With r²SCAN+U, we obtain for Bi2NiInO6 [Pc] (remark: may be too low, without LO-TO splitting) a phonon cut-off frequency ν_max of 565 cm-1.
Calculations on ordered TiGe0.125Si0.875 [P-1] (calculated at 300 K) with DFT (r2SCAN) (remark: metallic, and in good metals electrons carry most of the heat; the lattice part leaves out scattering by electrons, so may be too high) yield a κ_ph ∥ a of 16 W m-1 K-1, a phonon thermal conductivity along b of 15 W m-1 K-1 and a phonon thermal conductivity parallel to c of 16 W m-1 K-1.
Calculations on Zn2Sr2Sb2O [P6_3/mmc] (calculated at 300 K) with DFT (r2SCAN) yield a κ_lat of 3.5 W m-1 K-1, a lattice thermal conductivity κ_pure of isotopically pure material of 3.5 W m-1 K-1, a κ_L at 100 nm grain size of 2.7 W m-1 K-1, a thermal diffusivity α (lattice only) of 2.2 mm²/s, a volumetric heat capacity at constant volume of 1.62 MJ/(m³ K) and an anharmonic phonon line width in % of frequency (heat-capacity-weighted average) of 1.9.
With DFT (r2SCAN), we obtain for TiLa3As5 [P6_3/mcm] (remark: In frozen waves, with the same functional and other k-points, the mode nearest to the one at 42i cm⁻¹ lies at 66i, so that frequency is doubtful; In frozen waves, with the same functional and other k-points, the mode nearest to the one at 71 cm⁻¹ lies at 82, so that frequency is doubtful) a bulk modulus (K) of 74 GPa.
Calculations on SnZnAsP [Cc] with DFT (r2SCAN) (remark: signs depend on the cell's orientation) yield an e11 coefficient of -0.06 C/m², an e12 coefficient of -0.03 C/m², an e13 coefficient of -0.04 C/m², an e15 coefficient of 0.06 C/m², an e24 coefficient of -0.06 C/m² and an e26 coefficient of 0.02 C/m².
Calculations on cubic LuH2 with DFT (r2SCAN) yield a maximum phonon energy of 150 meV.
With DFT (r2SCAN), we obtain for Sc2Ba3O6 [I4/mmm] a highest infrared-active longitudinal optical mode frequency of 681 cm-1.
In the lab, Te2SO7 (Pmn21) shows a density of 4.61 g/cm³ (calculated from X-ray cell). With r²SCAN+rVV10, we obtain for Te2SO7 [Pmn2_1] a convex hull distance ΔE_hull of 16 meV atom⁻¹, a cohesive energy E_c of 4.05 eV atom⁻¹, a ρ of 4.85 g/cc and a heat of formation with spin-orbit effects included of -1.238 eV atom⁻¹.
Calculations on electron carriers in Cd2OS [I-42d] with HSE06+SOC yield a peak thermoelectric power factor per relaxation time at 300 K of 1.6 ×10¹⁰ W/(m K² s), a peak thermoelectric power factor per relaxation time at 600 K of 4.3 ×10¹⁰ W/(m K² s) and a peak thermoelectric power factor per relaxation time at 900 K of 7.8 ×10¹⁰ W/(m K² s).
Calculations on Mg2SiO4 [Fd-3m] with DFT (r2SCAN) yield a highest infrared-active longitudinal optical mode frequency of 976 cm-1.
With HSE06+SOC, we obtain for AgAsSe2 [R-3m] an undoped a-axis Seebeck coefficient at 300 K of -139 μV K⁻¹, an undoped a-axis Seebeck coefficient at 600 K of -70 μV K⁻¹, an undoped a-axis Seebeck coefficient at 900 K of -49 μV K⁻¹, an intrinsic S_cc(300 K) of 72 μV K⁻¹, an intrinsic S_cc(600 K) of -7 μV K⁻¹ and an intrinsic S_cc(900 K) of -27 μV K⁻¹.
Calculations on electrons in YbMg2Sb2 [P-3m1] with r²SCAN+SOC (remark: The undoped crystal's own electrons and holes change the coefficient by 10 μV/K or more up to 10²⁰ per cm³ at 300 K, up to 10²⁰ at 600 K and up to 10²¹ at 900 K, and the second set's often at heavier doping and lower temperature too. Those values hang on the overlap, and on giving electrons and holes the same relaxation time. r2SCAN can close a real gap. HSE06 gives these bands a gap of 0.65 eV) yield a Seebeck coefficient (1e+18 cm⁻³ doping, 900 K) of -81 μV K⁻¹, a Seebeck coefficient (1e+19 cm⁻³ doping, 900 K) of -81 μV K⁻¹, a Seebeck coefficient (1e+20 cm⁻³ doping, 900 K) of -80 μV K⁻¹ and a Seebeck coefficient (1e+21 cm⁻³ doping, 900 K) of -68 μV K⁻¹.
With r²SCAN+rVV10, we obtain for ordered GaTe0.25Se0.75 [P6_3mc] (calculated at 300 K) a median v_g of heat-carrying phonons along the direction of lowest κ of 1.3 km s⁻¹ and a median τ_ph (heat carriers, lowest-κ direction) of 82 ps.
Calculations on Ca3Te2Se [Immm] with r²SCAN+rVV10 yield a mean force-constant self-term for Ca of 69 N/m, a mean force-constant self-term for Te of 83 N/m and a mean force-constant self-term for Se of 68 N/m.
Calculations on cubic Rb2S with r²SCAN and r²SCAN+rVV10 yield a static relative permittivity of 5.6.
Calculations on YLiSe2 [R-3m] with r²SCAN+SOC yield a relaxation-time-normalized electrical conductivity of the undoped crystal parallel to the a axis at 900 K of 8.2e-05 ×10¹⁸ per Ω m s and an undoped conductivity σ along lattice vector c divided by scattering time τ at 900 K of 8.4e-05 ×10¹⁸ per Ω m s.
Calculations on Pt5AgSi [P4/mmm] with DFT (r2SCAN) yield a critical temperature T_c (Coulomb pseudopotential μ* = 0.10) of 0.70 K and a critical temperature T_c (Coulomb pseudopotential μ* = 0.16) of 0.14 K.
With DFT (r2SCAN), we obtain for monoclinic wolframite NbScO4 a Sc-projected mean phonon frequency of 266 cm-1, a Nb-projected mean phonon frequency of 251 cm-1 and an O-projected mean phonon frequency of 440 cm-1.
With DFT (r2SCAN), we obtain for Pd4Nb5P4 [I4/m] a per-axis rms displacement of Nb atoms from equilibrium at 298 K of 0.068 Å, a per-axis rms displacement of Pd atoms from equilibrium at 298 K of 0.073 Å and a per-axis rms displacement of P atoms from equilibrium at 298 K of 0.068 Å.
With PBEsol+SOC, we obtain for ordered Hf0.125Ti0.875N [Fm-3m] a ρ(300 K) of 18.0 uOhm cm.
With r²SCAN+U, we obtain for V2HfO6 [C2/m] (calculated at 300 K) a phonon thermal conductivity in the a direction inside one 100 nm grain of 3.7 W m-1 K-1, a lattice thermal conductivity along the b axis within a single 100 nm grain of 6.1 W m-1 K-1 and a κ_L ∥ c (within one 100 nm grain) of 4.5 W m-1 K-1.
With HSE06+SOC, we obtain for holes in Ge5Te4S [Imm2] a peak thermoelectric power factor per relaxation time at 300 K of 15 ×10¹⁰ W/(m K² s), a peak thermoelectric power factor per relaxation time at 600 K of 45 ×10¹⁰ W/(m K² s) and a peak thermoelectric power factor per relaxation time at 900 K of 82 ×10¹⁰ W/(m K² s).
Calculations on SnMnSe4 [P2/m] (calculated at 300 K) with r²SCAN+rVV10 yield a third-order force as a percentage of the second-order force for classical thermal displacements of 21, a percentage share of four-phonon interactions in the scattering of heat-conducting phonons of 6 and a 100 × κ_C/(κ_P + κ_C) of 1.
Calculations on TiZr3Pb4O12 [P1] with DFT (r2SCAN) (remark: signs depend on the cell's orientation) yield a linear electro-optic coefficient r22 of 15.1 pm/V, a linear electro-optic coefficient r61 of 11.8 pm/V, a linear electro-optic coefficient r33 of -11.7 pm/V, a linear electro-optic coefficient r12 of 8.57 pm/V, a linear electro-optic coefficient r11 of 6.20 pm/V and a linear electro-optic coefficient r32 of 5.37 pm/V.
With r²SCAN+rVV10, we obtain for AgN2O6 [C2/c] (remark: has imaginary modes; without LO-TO splitting) a highest optical phonon frequency at Γ of 1549 cm-1.
With DFT (r2SCAN), we obtain for α-Ti an elastic compliance sum S11 + S12 at 0 K of 4.64 1/TPa, a s13(0 K) of -1.78 1/TPa and a s33(0 K) of 6.50 1/TPa.
With r²SCAN+U and HSE06, we obtain for Ga4FeMgO8 [Cm] a highest infrared-active longitudinal optical mode frequency of 720 cm-1.
Calculations on Ag6GeO8S [I4_1/amd] (calculated at 300 K) with DFT (r2SCAN) yield a median mean free path (MFP) of heat-conducting phonons of 9.0 nm, a thermal-conductivity-weighted median phonon group velocity of 1.7 km s⁻¹ and a median relaxation time of heat-carrying phonons of 4.6 ps.
With DFT (r2SCAN), we obtain for Rb2(NH3)2C2 [C2/m] a per-axis rms displacement of Rb atoms from equilibrium at 0 K of 0.058 Å, a per-axis rms displacement of C atoms from equilibrium at 0 K of 0.088 Å, a per-axis rms displacement of N atoms from equilibrium at 0 K of 0.086 Å and a per-axis rms displacement of H atoms from equilibrium at 0 K of 0.143 Å.
With r²SCAN+rVV10 and r²SCAN, we obtain for Cu2BaGeSe4 [P3_121] a max. longitudinal piezo coefficient e of 0.04 C/m², a maximum d_33 over all directions of 0.7 pC/N, a largest shear piezoelectric modulus d of 1.6 pC/N, an absolute value of the hydrostatic piezoelectric modulus d_h of 0.0 pC/N, a max. longitudinal piezo voltage constant g of 6.9 mV m/N and a max. thickness-mode k² of 0.0 %.
With DFT (r2SCAN), we obtain for CaMg(PO4)F [C2/c] a calculated direct gap E_g^dir of 6.59 eV.
With DFT (r2SCAN), we obtain for Y6Sr7SF30 [R-3] a per-axis rms displacement of Sr atoms from equilibrium at 0 K of 0.043 Å, a per-axis rms displacement of Y atoms from equilibrium at 0 K of 0.035 Å, a per-axis rms displacement of S atoms from equilibrium at 0 K of 0.051 Å and a per-axis rms displacement of F atoms from equilibrium at 0 K of 0.063 Å.